Simulation summary

PBEsol on HSE06 geometries gives S at the C position in 4H-CSi (4H polytype, charge +1, spin 1/2, on the hexagonal site of C, about Cs symmetry, nucleus: C with 4 Si at 1.84 to 1.89 Å, 1.84 Å from the atom with the most spin) an isotropic ¹³C hyperfine coupling a of 31.4 MHz, an axial ¹³C hyperfine coupling b (A∥ = a + 2b) of 0.74 MHz and a net spin on the atom (in its Voronoi cell) of 0.025 electrons.